DFT results

Formula & Symmetry & Theory & Remark & Highest polar longitudinal frequency [cm-1] & experimental value \\
\hline
Rb7GdFe6O2(PO4)8 & P-1, No. 2 & r2SCAN+U and HSE06 & - & 1172 & - \\
Co-1212 (Sr2YCu2CoO7) & - & r2SCAN+U and HSE06 & - & 717 & - \\
cinnabar-type mercury selenide & - & r2SCAN and r2SCAN+rVV10 & - & 231 & HgSe (F-43m): zone-centre LO phonon = 163 cm⁻¹ (298 K) \\
sodium manganese trichloride (NaMnCl3) & R-3, No. 148 & r2SCAN+U and HSE06 & - & 279 & - \\
Nd3WO6(BO3) & P63 & r²SCAN & - & 1349 & - \\
Rb3Al2(PO4)3 & Cmc2_1, No. 36 & r²SCAN & - & 1232 & - \\
BaCa2WN4 & Pmn2_1, No. 31 & r²SCAN & - & 898 & - \\
BaNp(PO4)2 & C2/c & r2SCAN and HSE06 & - & 1147 & - \\
CoSbAsO6 & P-31c, No. 163 & r2SCAN+U and HSE06 & - & 745 & - \\
Bi2(SeO4)(TeO3)2 & C2/c, No. 15 & r²SCAN & - & 895 & - \\
InMoO4 & P2_1/c, No. 14 & r2SCAN+U and HSE06 & - & 815 & - \\
FePdTeO6 & P4_2nm, No. 102 & PBEsol+U & - & 675 & - \\
Mg2Ga2Se2S3 & P-3m1, No. 164 & r2SCAN and r2SCAN+rVV10 & - & 462 & - \\
Ba2ScAlSe5 & Cmc21 & r2SCAN and r2SCAN+rVV10 & - & 417 & - \\
lead bismuth niobate (PbBi2Nb2O9) & Cmc2_1, No. 36 & r²SCAN & - & 883 & - \\
NaBaPdH3 & P6_3/mmc, No. 194 & r²SCAN & - & 1424 & - \\
phenacite-type zinc germanate & - & r²SCAN & - & 814 & - \\
BaPd(PO4)2 & C2/m, No. 12 & r²SCAN & - & 1161 & - \\
Al2MoF9 & P-3m1, No. 164 & r2SCAN+U and HSE06 & - & 768 & - \\
Ni2GeF8 & C2/m & r2SCAN+U and HSE06 & - & 697 & - \\
MgPtF6 & R-3, No. 148 & r²SCAN & - & 669 & - \\
CsCa(NO2)3 & R3, No. 146 & r²SCAN & - & 1384 & - \\
Rb3Ti2Br9 & Cmc2_1, No. 36 & r2SCAN+U+rVV10 and PBEsol+U & has imaginary modes & 304 & - \\
samarium arsenate (SmAsO4) & I4_1/a, No. 88 & r²SCAN & - & 891 & - \\